## ZnO, In_Zn–V_Zn center, in the lowest-energy configuration along its migration path
hybrid DFT (HSE06) results
remark: a rival form or path lies close; not checked against measurements
minimum principal component of the elastic dipole tensor, charge state -1, Fermi level at the valence band maximum (positive for expansion): 1.6 eV
second-largest principal value of the elastic dipole tensor P_ij at q = -1 with the Fermi level at the valence band edge (positive sign for expansion): 7.1 eV
highest principal component of the elastic dipole tensor, P_max (charge state -1, Fermi level at the valence band maximum, positive for expansion of the host): 7.3 eV

## m-HfO2, C_O–Mg_Hf center, lowest-energy configuration for each charge state
DFT (r2SCAN) results
remark: the supercell may bias an open shell's anisotropy; not checked against measurements
minimum principal component of the elastic dipole tensor for q = 0 (positive = expansive): -3.5 eV
middle principal value of the elastic dipole tensor P_ij at q = 0 (positive = expands the crystal): 1.5 eV
largest principal value of the elastic dipole tensor in charge state 0 (positive for lattice expansion): 8.2 eV

## cubic Y2O3 (Ia-3), interstitial Cl, in the lowest form on its migration path
DFT (r2SCAN) results
remark: a rival form or path lies close; not checked against measurements
minimum principal component of the elastic dipole tensor, charge state -1, Fermi level at the valence band maximum (positive for expansion): 8.5 eV
second-largest principal value of the elastic dipole tensor P_ij at q = -1 with the Fermi level at the valence band edge (positive sign for expansion): 16.4 eV
highest principal component of the elastic dipole tensor, P_max (charge state -1, Fermi level at the valence band maximum, positive for expansion of the host): 26.6 eV

## 4H-SiC (P63mc), vacancy of C next to interstitial H, in its lowest form at each charge
hybrid DFT (HSE06) results
remark: not checked against measurements
minimum principal component of the elastic dipole tensor, charge state +1, Fermi level at the valence band maximum (positive for expansion): -7.3 eV
second-largest principal value of the elastic dipole tensor P_ij at q = +1 with the Fermi level at the valence band edge (positive sign for expansion): -0.4 eV
highest principal component of the elastic dipole tensor, P_max (charge state +1, Fermi level at the valence band maximum, positive for expansion of the host): 12.5 eV

## monoclinic HfZrO4 (Pc, monoclinic), point defect W_Hf, chemically ordered alloy, most stable configuration at every charge state
DFT (r2SCAN) results
remark: the supercell may bias an open shell's anisotropy; not checked against measurements
minimum principal component of the elastic dipole tensor, charge state +1, Fermi level at the valence band maximum (positive for expansion): -8.0 eV
second-largest principal value of the elastic dipole tensor P_ij at q = +1 with the Fermi level at the valence band edge (positive sign for expansion): -6.2 eV
highest principal component of the elastic dipole tensor, P_max (charge state +1, Fermi level at the valence band maximum, positive for expansion of the host): -3.0 eV

## beta-Ga2O3 (C2/m), interstitial S, in the lowest form on its migration path
DFT (r2SCAN) results
remark: a rival form or path lies close; not checked against measurements
minimum principal component of the elastic dipole tensor for q = 0 (positive = expansive): 19.1 eV
middle principal value of the elastic dipole tensor P_ij at q = 0 (positive = expands the crystal): 21.4 eV
largest principal value of the elastic dipole tensor in charge state 0 (positive for lattice expansion): 29.8 eV

## cubic C (Fd-3m, cubic), N_C–N_C center, lowest-energy configuration for each charge state
DFT (r2SCAN) results
minimum principal component of the elastic dipole tensor, charge state +1, Fermi level at the valence band maximum (positive for expansion): -5.4 eV
second-largest principal value of the elastic dipole tensor P_ij at q = +1 with the Fermi level at the valence band edge (positive sign for expansion): -5.4 eV
highest principal component of the elastic dipole tensor, P_max (charge state +1, Fermi level at the valence band maximum, positive for expansion of the host): 19.5 eV

## Si, Ge_Si–V_Si center, lowest-energy configuration for each charge state
DFT (r2SCAN) results
remark: the spin is unsure
minimum principal component of the elastic dipole tensor, charge state -1, Fermi level at the valence band maximum (positive for expansion): -21.6 eV
second-largest principal value of the elastic dipole tensor P_ij at q = -1 with the Fermi level at the valence band edge (positive sign for expansion): -7.9 eV
highest principal component of the elastic dipole tensor, P_max (charge state -1, Fermi level at the valence band maximum, positive for expansion of the host): -1.5 eV

## beta-Si3N4, V_Si–H_i center, lowest-energy configuration for each charge state
DFT (r2SCAN) results
remark: not checked against measurements
minimum principal component of the elastic dipole tensor, charge state -3, Fermi level at the valence band maximum (positive for expansion): 2.9 eV
second-largest principal value of the elastic dipole tensor P_ij at q = -3 with the Fermi level at the valence band edge (positive sign for expansion): 9.7 eV
highest principal component of the elastic dipole tensor, P_max (charge state -3, Fermi level at the valence band maximum, positive for expansion of the host): 12.5 eV

## alpha-Al2O3 (R-3c), interstitial H, in the lowest form on its migration path
DFT (r2SCAN) results
remark: not checked against measurements
minimum principal component of the elastic dipole tensor, charge state -1, Fermi level at the valence band maximum (positive for expansion): -6.5 eV
second-largest principal value of the elastic dipole tensor P_ij at q = -1 with the Fermi level at the valence band edge (positive sign for expansion): 16.6 eV
highest principal component of the elastic dipole tensor, P_max (charge state -1, Fermi level at the valence band maximum, positive for expansion of the host): 16.6 eV

## AlN, point defect Hg_Al, lowest-energy configuration for each charge state
DD-r²SCAN results
remark: not checked against measurements
minimum principal component of the elastic dipole tensor for q = 0 (positive = expansive): 12.8 eV
middle principal value of the elastic dipole tensor P_ij at q = 0 (positive = expands the crystal): 16.8 eV
largest principal value of the elastic dipole tensor in charge state 0 (positive for lattice expansion): 16.8 eV

## GaN, point defect Pt_i, lowest-energy configuration for each charge state
DFT (r2SCAN) results
remark: not checked against measurements
minimum principal component of the elastic dipole tensor for q = 0 (positive = expansive): 24.7 eV
middle principal value of the elastic dipole tensor P_ij at q = 0 (positive = expands the crystal): 25.0 eV
largest principal value of the elastic dipole tensor in charge state 0 (positive for lattice expansion): 35.3 eV